Simulation summary

Sc4Au2CuGa(11-20) slab (space group R-3m, rhombohedral), 9.4 Å film | DFT-PBEsol | surface energy 1.27 J/m²
RhIn2 (space group Fm-3m), (311) surface, 11.4 Å film | DFT-PBEsol | surface energy 1.32 J/m²
CrGeO4 (space group I41md), (110) surface, 4.4 Å film | hybrid DFT (HSE06) (remark: doubtful: it includes the strain energy of another functional's geometry) | surface energy 1.07 J/m²
NiAuSnSb (space group P3m1), (11-20) surface, 4.1 Å film | hybrid DFT (HSE06) (remark: doubtful: it includes the strain energy of another functional's geometry) | surface energy 0.75 J/m²
Ni3Au2CuSn6(11-20) slab (space group P-31m, trigonal), 10.6 Å film | hybrid DFT (HSE06) (remark: doubtful: it includes the strain energy of another functional's geometry) | surface energy 0.99 J/m²
thortveitite-type dicalcium diarsenate(110) slab, 5.5 Å film | hybrid DFT (HSE06) (remark: doubtful: the cells may differ in a second way, such as a distortion that only some of them made, so their differences needn't come from the stated change) | surface energy 0.63 J/m²
VGa2Al8 (space group P-1), (001) surface, 20.8 Å film | MS-B86bl (remark: doubtful: it includes the strain energy of another functional's geometry) | surface energy 1.04 J/m²
Sb4SeTe5 (space group Imm2), (100) surface, 8.7 Å film | SG4 (remark: doubtful: it includes the strain energy of another functional's geometry) | surface energy 0.23 J/m²